Simulation summary

| Formula | Symmetry | System | Theory | Remark | Result |
|---|---|---|---|---|---|
| adsorbate-free Mo(110) | - | band of the antisymmetric Co-C stretch of CH bonded to two C and Co (one mode per cell) at the reacting site after the step CoCp(CO)2 → Co(C5H5)(CO)* + CO*, 1.1 nm² cell | r2SCAN+rVV10 | the product may have lower forms | bond length averaged over the stretching bonds 2.078 angstrom; longitudinal Cartesian force constant between the bonded atoms 5.0 eV/Å²; contribution of the assigned motion to the band 65 % |
| amorphous ternary oxide containing indium and gallium in a mole ratio of 1 to 5 | - | O atom (neighbours Ga at 1.86 Å (which has 4 O), Ga at 1.99 Å (4 O), In at 2.09 Å (6 O)), defect-free, quenched sample 3, 1 eV broadening, energy scale calibrated to ZnO's measured peak | r2SCAN with a full core hole | not checked against measurements; a learned potential made the glass | cross section at the 1st of 3 maxima in the O K-edge NEXAFS spectrum 1.02 Mb; O K-edge absorption cross section at the 2nd of 3 peaks 0.79 Mb; σ_peak (O K-edge XAS, peak 3 of 3) 0.69 Mb |
| HCOOH(ads) → COOH(ads) + H(ads) on acetylacetonate-covered Ir(111) (3.1 ligands/nm²) | - | 1.61 nm² cell, acac: acetylacetonate | optB88-vdW//rev-vdW-DF2 | the same calculation in rev-vdW-DF2 missed its lab check on clean surfaces' barriers; the layer has a lower arrangement that the search missed; counts from the reactant's rearranged layer; the top may be too high, as its layer is in a higher form than the reactant's; the search may have missed a lower arrangement of the layer; any barrier to entering the layer is left out | transition-state energy relative to the gas-phase reactant 0.18 eV |
| transition state in the aqueous oxidation of the Si-H bond of Si(GeH3)(SiH3)2-H (a cluster model of SiGe) by peracetic acid | - | 3 further explicit waters, etchant at 1 mol/L, one-step oxidation; at this point: Si-O forms, H-O forms, Si-H breaks, O-O breaks and H transfer | B3LYP-D4/C-PCM | - | d(Si–H) for the bond to the leaving group 1.558 angstrom; imaginary frequency magnitude 579 1/cm; forming Si–O bond distance 1.833 angstrom; angle between the forming bond and the leaving-group bond 62 degrees |
| amorphous ternary oxide containing gallium and zinc in a mole ratio of 5 to 1 | - | Ga atom (neighbours O at 1.87, 1.89 and 1.92 Å; H at 1.81 Å; nearest metal Ga at 2.62 Å; 1.58 Å from the defect) at an O vacancy holding one H (charge 0; as H on metal; the missing O was bonded to 2 Ga and 1 Zn; nearest metals Ga at 1.6 Å, Ga at 1.9 Å, Zn at 2.3 Å, Ga at 3.0 Å and Ga at 3.3 Å) | HSE06 on r2SCAN geometries | a learned potential made the glass; this form is never the stable one in HSE06 | spin-up minus spin-down s-electron count in the atomic PAW sphere 0.030 electrons; l = 1 projected spin population in the atom's PAW augmentation sphere 0.039 electrons; d spin density integrated over the atom's PAW sphere 0.022 electrons |
| Ru2Al3 | I4/mmm | free-standing (001) slab, 1.43 nm thick,, 10 atomic layers, both faces Al-terminated and cut 1.26 Å above the next Ru layer | RPBE on rescaled r2SCAN geometries | this method missed its lab check on elements' work functions | WF 3.23 eV |
| rutile TiO2 | - | substitutional Os impurity at the Ti site, charge +1, spin 3/2, about D2h symmetry, nucleus: Ti with 6 O at 1.93 to 2.00 Å, 3.59 Å from the atom with the most spin, mean of 4 alike | DFT-HSE06 | not checked against measurements | ⁴⁷Ti quadrupolar coupling constant -19.9 MHz; η 0.60 |
| gaseous Sr(C5Me5) | - | name: (pentamethylcyclopentadienyl)strontium | binary-encounter-Bethe (BEB) theory on G0W0 levels//ωB97X-D3(BJ) | not checked against measurements | total ionization cross section at an incident electron energy of 50 eV 32.2 Å²; total ionization cross section at an incident electron energy of 70 eV 32.6 Å²; total ionization cross section at an incident electron energy of 100 eV 30.7 Å²; total ionization cross section at an incident electron energy of 200 eV 23.4 Å²; total ionization cross section at an incident electron energy of 500 eV 13.3 Å²; total ionization cross section at an incident electron energy of 1000 eV 7.99 Å² |